Simulation summary

HfO2 in P21/c, baddeleyite structure, axes a < b < c, β = 100°, in shear on (011) along [100], other stresses relaxed
functional: r²SCAN
true shear stress (at 1.4% shear strain): 1.55 GPa
true shear stress (at 3.5% shear strain): 3.83 GPa
true shear stress (at 7% shear strain): 7.40 GPa
true shear stress (at 8.8% shear strain): 9.03 GPa
true shear stress (at 10.5% shear strain): 10.6 GPa
true shear stress (at 11.4% shear strain): 11.2 GPa

ZnO:S (wurtzite, 4.17% of anion sites substituted), fully relaxed Zn₄₈O₄₆S₂ supercell, single-domain
functional: GGA-PBEsol
remark: not checked against measurements
piezoelectric constant e33: 1.22 C/m²
piezoelectric constant e31: -0.62 C/m²
piezoelectric constant e15: -0.48 C/m²
piezoelectric constant e31,f of a clamped film: -1.22 C/m²

Mg_3 cluster on the clean α-Al₂O₃(0001) surface, lowest-energy non-flat-lying structure
functional: r²SCAN+rVV10
shortest Mg-Mg distance within the cluster: 2.91 Å
shortest distance to a surface O atom: 2.05 Å
net Hirshfeld spin moment on the cluster: 0.0 μB
adhesion energy against the free cluster frozen in this shape (positive if bound): 4.38 eV

Mo(c-C(CHCH₃)CHCHCHCHCH)* → Mo* + c-C(CHCH₃)CHCHCHCHCH* on Mo(321)
functional: rev-vdW-DF2
remark: this method puts whole depositions too far uphill
reaction energy (each species adsorbed separately): -0.19 eV

reaction Cu(P(CH3)3)(acac)* → Cu(CH3C(O)CHC(CH2)O)(P(CH3)3)* + H* on Al-terminated θ-CuAl2(001), acac: acetylacetonate
functional: rev-vdW-DF2
remark: this method missed its lab check; a bond is so stretched that an adsorbate may be little more than its pieces; a reactant or product has no intact minimum
activation barrier from the adsorbed reactant: 1.75 eV

N on O's site in amorphous In-Zn oxide (In:Zn = 5:1), at an O site originally bonded to Zn at 1.90 Å, In at 2.09 Å, In at 2.22 Å
functional: HSE
remark: a learned potential made the glass; not checked against measurements, and a related check on crystals missed; a single hole may be bound too weakly; one site in one model
effective correlation energy U: 0.21 eV

low-density amorphous InGaZnO₄ (5.24 g/cm³), O atom (bonded to 1 In and 2 Ga at 1.85 to 2.18 Å), quenched structure 5, no defects
functional: HSE06 on r²SCAN geometries
remark: such values missed their lab check; a learned potential made the glass; the sign means little, as η is near 1
quadrupole coupling C_Q of ¹⁷O: 5.35 MHz

diamond cubic silicon, selenium–vacancy complex (Se_Si–Vac_Si), charge -1, spin 1/2, about Cs symmetry, nucleus: Si with 3 Si at 2.36 to 2.43 Å, with the most spin, mean of 2 alike
functional: DD-PBE0 on HSE06 geometries
remark: sensitive to the k-mesh
net spin on the atom (in its Voronoi cell): 0.224 electrons

(010) surface of YF₃, ligand transfer F* + Hhfac → hfac* + HF, which hands hfac to a top Y atom (originally bonded to 8 F), 1.66 nm² surface cell
functional: ωB97M-V//r²SCAN+rVV10
remark: r2SCAN+rVV10 missed its lab check on barriers
activation barrier (from the adsorbed state): 0.74 eV
transition-state energy (relative to the separated reactants): -0.54 eV
reverse barrier (from the adsorbed products): 0.08 eV

methylated a-SiO₂ representing SiOCH, with surface densities of 2.8 nm⁻² for Si-CH₃ and 1.4 nm⁻² for OH, reaction [C4H9O3P]H* + Ru(EtCp)(dmpd) → [C4H9O3P]Ru(EtCp)* + Hdmpd (Ru(EtCp)(dmpd) = (2,4-dimethylpentadienyl)(ethylcyclopentadienyl)ruthenium) at a full inhibitor layer of butylphosphonic acid (bound by BuPO3H2 + OH* → PC4H10O3* + H2O; 0.7 per nm²), 1.45 nm² surface unit cell, gas-phase pressure of 10 Pa
functional: transition-state theory on ωB97M-V//r²SCAN+rVV10
remark: not checked against measurements; from a constrained structure, not a true saddle; one patch of a glass that a learned potential made; the slab may have a lower form; the top may be a constrained point on the way into the layer; with estimated vibrations
log10 of the net rate per site in s⁻¹, ignoring competing reactions (150 °C): -11.7
log10 of the net rate per site in s⁻¹, ignoring competing reactions (250 °C): -9.7
log10 of the net rate per site in s⁻¹, ignoring competing reactions (350 °C): -8.4

gaseous OPh, name: phenoxyl radical
functional: binary-encounter-Bethe (BEB) theory on Hartree-Fock orbitals with an ωB97M-V threshold
remark: not checked against measurements
total electron-impact ionization cross section at 70 eV: 12.6 Å²
total electron-impact ionization cross section at 100 eV: 12.5 Å²
total electron-impact ionization cross section at 200 eV: 10.2 Å²
total electron-impact ionization cross section at 500 eV: 6.12 Å²
total electron-impact ionization cross section at 1000 eV: 3.75 Å²

OH-covered wurtzite CoO(0001) (5.7 bridging OH/nm²) as a model for the native oxide on Co, aniline adsorbed, 1.40 nm² supercell
functional: HSE06-D3(BJ)//r²SCAN+rVV10
remark: not checked against measurements; includes a rearrangement of the surface
molecular adsorption energy (negative if bound): -1.49 eV